Computed values

In-Sn-Zn-O in the amorphous phase, cation composition In:Sn:Zn = 4:1:1; DFT-r2SCAN (remark: a learned potential made the glass; not checked against measurements; sensitive to soft modes); ionic part of the static dielectric constant: 11.4
CoCl(C2H4)⁻ + Cl dissociation channel of electron attachment to an isolated CoCl2(C2H4) molecule; CCSD(T)//ωB97X-D3(BJ) (remark: not checked against measurements); thermochemical threshold E_th(0 K): 1.87 eV
isolated Kr⁰–In⁰ atom pair, different orbitals for different spins, lowest state found; scalar-relativistic r²SCAN; expectation value of S² at a separation of 2.2 Å: 0.76; expectation value of S² at a separation of 2.4 Å: 0.76; expectation value of S² at a separation of 2.6 Å: 0.76; expectation value of S² at a separation of 2.8 Å: 0.76; expectation value of S² at a separation of 3 Å: 0.76; expectation value of S² at a separation of 3.25 Å: 0.76
Ru segregated to the Σ3(110) twist grain boundary of bcc Mo, most compressed Mo substitutional site, solute coverage 1/0.84 nm⁻²; DFT-r2SCAN (remark: this method missed its lab check); E_seg vs. substitutional solute in bulk Mo (E_seg < 0: segregation favored): -0.06 eV
amorphous Ga-Zn oxide (Ga:Zn = 1:1), Zn atom (neighbours O at 1.95, 1.97, 1.98 and 2.00 Å; nearest metal Zn at 2.72 Å; 4.87 Å from the defect) at an O vacancy holding one H (charge 0; as H on metal; the missing O was bonded to 2 Ga and 2 Zn; nearest metals Ga at 1.8 Å, Ga at 1.8 Å, Zn at 2.3 Å, Zn at 2.3 Å and Zn at 3.5 Å); LAK on r²SCAN geometries (remark: a learned potential made the glass; this form is never the stable one in HSE06); site-projected s spin magnetisation (PAW sphere): 0.004 electrons; p-orbital spin population in the atom's PAW sphere: 0.002 electrons; spin-up minus spin-down d occupation in the atom's PAW sphere: 0.001 electrons
rearranged bare β-Ga2O3(010) after HF adsorption to a coverage of 10.2 nm⁻², surface area of 1.37 nm² per cell; r²SCAN+rVV10 (remark: a rebuilt layer, which a real surface needn't reach; from a provisional projection); mean F-Ga ICOHP for added F bonded to 2 Ga: -4.44 eV; mean ICOBI per F–Ga bond, added F with 2 Ga neighbors: 0.37
4H-SiC (space group P63mc), hydrogen interstitial paired with a boron dopant on a silicon site, 4H polytype, charge 0, on the Si site with 4 C at 1.89 to 1.90 Å, atom: C with 1 B at 1.65 Å and 3 Si at 1.90 to 1.92 Å, 1.6 Å from the defect; DFT-r2SCAN; ground-state Bader charge of C: -2.60 e; C Bader charge variation ΔQ with respect to the perfect lattice: 0.13 e
CHCHC* dissociation into CHC* and CH* on the Hf/N-terminated HfN(100) surface; rev-vdW-DF2 (remark: this method missed its lab check; the program warned about an electronic state); intrinsic activation energy of the surface step, from the adsorbed reactant: 1.90 eV
a-InZnO (In:Zn = 1:1), In atom (bonded to 5 O; 2.58 Å from the defect) at interstitial H (charge +1; as a hydroxyl; nearest metals Zn at 2.2 Å, Zn at 2.4 Å, Zn at 2.5 Å, In at 2.6 Å and In at 2.7 Å); HSE06 on r²SCAN geometries (remark: such values missed their lab check, which had only other elements; a learned potential made the glass; includes a lasting rearrangement of the glass; the sign means little, as η is near 1); C_Q (e²qQ/h) of ¹¹⁵In: -214 MHz
gas-phase dissociative electron attachment e⁻ + MoO2(OEt) → MoO(OEt) + O⁻; B2GP-PLYP-D3(BJ)//ωB97X-D3(BJ) (remark: not checked against measurements); thermochemical threshold E_th(0 K): 5.20 eV
gas-phase dissociative ionization e⁻ + StBu → tBu⁺ + S + 2 e⁻, parent molecule: tert-butanethiyl radical; CCSD(T)//ωB97X-D3(BJ) (remark: not checked against measurements); thermochemical threshold E_th(0 K): 9.74 eV
V_O defect in the interface region of a-SiO2 on a-InGaZnO4, interface model 2, 1.8 Å into the amorphous SiO2 from interface 1, total charge 0, reaction: Si-Si + HF → Si-F + H-Si; RPBE + transition-state theory with a kT/h prefactor (remark: one path at one site in one model; may include a change elsewhere in the stack; not checked against measurements); log10 of the backward rate constant in s⁻¹, including ZPE correction, at 125 °C: -24.7; log10 of the backward rate constant in s⁻¹, including ZPE correction, at 400 °C: -9.1
alpha-Al2O3 (space group R-3c), nitrogen dopant on an oxygen site paired with a nitrogen dopant on an oxygen site, charge +2, spin 1, about C1 symmetry, nucleus: N with 1 N at 1.28 Å and 3 Al at 2.01 to 2.12 Å, part of the defect, 1.28 Å from the atom with the most spin; DFT-HSE06; p-orbital spin population in the atom's PAW sphere: 0.525 electrons
Pb2ZrTiO6 (space group R3m), sodium dopant on a zirconium site; DFT-HSE06 (remark: this charge state isn't settled); nearest-neighbour distance d_NN of Na (neighbour: O), charge +2: 2.17 Å; Na off-site displacement, q = +2: 0.17 Å; nearest-neighbour distance d_NN of Na (neighbour: O), charge +1: 2.21 Å; Na off-site displacement, q = +1: 0.11 Å; nearest-neighbour distance d_NN of Na (neighbour: O), charge 0: 2.13 Å; Na off-site displacement, q = 0: 0.23 Å
[Ni(C2O4)(OH)(H2O)3]⁻ in aqueous solution, octahedral, triplet, ligand bound by 2 carboxyl O; ligand, in any protonation state: oxalate; ωB97M-V/SMD//B3LYP-D4 with no outer waters; HOMO energy: -9.022 eV; ε_LUMO (orbital may be diffuse): 0.702 eV; solvation energy ΔE_solv in implicit solvent: -406.3 kJ/mol; magnitude of the dipole moment with the center of mass as origin: 15.59 D
beta-Si3N4 (space group P63/m), Pt on Si's site, net spin 1 μB at charge -1 and 0 μB at charge -2; HISS (remark: the spin is unsure; from an extrapolated curve; such barriers missed their lab check, and real ones can be far lower); classical thermal barrier for electron capture from the 1D configuration-coordinate model, starting charge state -1: 2.21 eV; classical hole trapping barrier from configuration-coordinate potential energy curves, defect charge -2 before capture: 2.01 eV
amorphous InGaZnO4 of low density (4.75 g/cm³), In atom (bonded to 5 O; 2.54 Å from the defect) at interstitial H (charge -1; as a hydroxyl; nearest metals Ga at 2.4 Å, Zn at 2.5 Å, In at 2.5 Å, Zn at 3.0 Å and In at 3.0 Å); DFT-r2SCAN (remark: such values missed their lab check, which had only other elements; a learned potential made the glass; it may ionize in a larger cell; metals trap two of the electrons, and in HSE06 such forms are almost never as stable as charge +1); C_Q (e²qQ/h) of ¹¹⁵In: 123 MHz; EFG asymmetry parameter η: 0.67
Cu2O(100) with 5.6 bridging OH per nm² (a model of copper's native oxide), bis(ethylcyclopentadienyl)ruthenium adsorbed on a full inhibitor layer of acetic acid (bound by AcOH + OH* → C2H3O2* + H2O; 5.6 per nm²), less one molecule per cell,, 1.43 nm² cell; transition-state theory on HSE06-D3(BJ)//r²SCAN+rVV10 (remark: not checked against measurements; with estimated vibrations); Arrhenius activation energy of molecular desorption at 250 °C: 0.68 eV; lg(k_des/s⁻¹), molecular desorption, T = 150 °C: 10.1; lg(k_des/s⁻¹), molecular desorption, T = 250 °C: 11.7; lg(k_des/s⁻¹), molecular desorption, T = 350 °C: 12.7
amorphous SiO2 with 4.1 OH per nm², reaction O-H* + HfCp(OMe)3 → O-Hf(C5H5)(OMe)2* + MeOH (HfCp(OMe)3 = (cyclopentadienyl)trimethoxohafnium) at a full inhibitor layer of acetic acid (bound by AcOH + OH* → C2H3O2* + H2O; 3.4 per nm²), 1.45 nm² cell; optB88-vdW//r²SCAN+rVV10 (remark: not checked against measurements; one patch of a glass that a learned potential made; the slab has a lower form); apparent barrier (transition state vs. separated reactants): -0.50 eV; activation barrier from the adsorbed state: 0.52 eV; change in transition-state energy on inhibition, inhibited minus uninhibited, most favourable site on each surface: 0.77 eV; ΔE_r for forming the adsorbed products from the non-interacting reactants: -0.67 eV; energy of the separated products relative to the separated reactants: -0.37 eV
isolated F⁰–Cl⁰ atom pair, energies in the center-of-mass system, collision at zero impact parameter, lowest state found; scalar-relativistic LDA (remark: not checked against measurements); apsis of the collision at 1000 eV: 0.3499 Å; apsis of the collision at 3000 eV: 0.2151 Å
one F atom replacing one O atom in a-In2O3, O site originally coordinated by four In atoms at 2.10, 2.18, 2.21 and 2.22 Å; DD-PBE0 (remark: a learned potential made the glass; not checked against measurements; one site in one model; includes a lasting rearrangement of the glass); (+/−) transition level below the conduction band: -0.78 eV
amorphous mixed oxide of indium, gallium and zinc in the atomic proportions 1:3:2, In atom (bonded to 6 O; 3.61 Å from the defect) at an O vacancy holding two H (charge +2; as one H on metal and a hydroxyl; the missing O was bonded to 2 In, 1 Ga and 1 Zn; nearest metals Ga at 1.7 Å, In at 2.2 Å, Zn at 2.6 Å, In at 2.7 Å and Ga at 3.7 Å); LAK on r²SCAN geometries (remark: such values missed their lab check, which had only other elements; a learned potential made the glass); C_Q (e²qQ/h) of ¹¹⁵In: 227 MHz
Si–N bond cleavage by HF together with H3O⁺ in the silicon nitride cluster model Si(NH2)(OH)2-NH2 in aqueous solution, extra explicit H2O: 3, etchant: 1 mol/L, preassociated, mechanism: associative; ωB97M-V/SMD//B3LYP-D4 (remark: this method missed its lab check); relative free energy ΔG of the adduct INT3 at 25 °C with the separated reactants as reference: -102.7 kJ/mol; ΔG‡ of TS4 (Si–O bond scission) measured from the separated reactants at 25 °C: -92.7 kJ/mol; free energy ΔG of the fourth reaction intermediate referenced to infinitely separated reactants (adduct, 25 °C): -116.5 kJ/mol; Gibbs energy of the fifth transition state relative to the separated reactants (Si-N breaks and H transfer, 25 °C): -68.3 kJ/mol; G_rel of the product complex (25 °C, reference: infinitely separated reactants): -155.6 kJ/mol
a-InZnO (In:Zn = 1:3), O atom (bonded to 1 In and 3 Zn; 3.06 Å from the defect) at an O vacancy holding one H (charge -1; as H on metal; the missing O was bonded to 1 In and 3 Zn; nearest metals In at 1.4 Å, Zn at 1.8 Å, Zn at 2.1 Å, Zn at 2.7 Å and Zn at 3.3 Å); DFT-r2SCAN (remark: such values missed their lab check; a learned potential made the glass; it may ionize in a larger cell; metals trap two of the electrons, and in HSE06 such forms are almost never as stable as charge +1); electric quadrupole coupling constant C_Q of the O-17 nucleus: -1.41 MHz; EFG asymmetry parameter η: 0.47